## LiNb2CS2 (space group P-3m1), (0001) surface, another cut
r2SCAN results
surface energy σ: 1.08 J m⁻²

## (10-13) AgBaP surface (space group P63/mmc)
r2SCAN results
surface energy σ: 0.73 J m⁻²

## (311) GaSb surface
r2SCAN+rVV10 results
surface energy σ: 0.76 J m⁻²

## (100) B1 AlN surface
r2SCAN+rVV10 results
surface energy σ: 1.80 J m⁻²

## (001) Tl5Pt3Rb2 surface (space group Fmmm)
r2SCAN results
surface energy σ: 0.07 J m⁻²

## YNiSb (space group F-43m), (210) surface, no spin
r2SCAN+rVV10 results
surface energy σ: 1.63 J m⁻²

## (041) PdCaH surface (space group Cmcm)
r2SCAN results
surface energy σ: 0.87 J m⁻²

## (001) PtNbGe surface (space group Pnma)
r2SCAN results
surface energy σ: 1.87 J m⁻²

## (210) AcLiTe2 surface (space group Fm-3m)
r2SCAN+rVV10 results
remark: perhaps lowered by a distortion
surface energy σ: 0.37 J m⁻²

## (0001) Ti2CO2 MXene surface
r2SCAN+rVV10 results
surface energy σ: 0.22 J m⁻²

## (10-10) CoNaS2 surface (space group P-3m1), ISPIN = 1
r2SCAN+rVV10 results
surface energy σ: 0.87 J m⁻²

## (010) PaLiO3 surface (space group Immm)
r2SCAN+rVV10 results
remark: perhaps lowered by a distortion
surface energy σ: 0.73 J m⁻²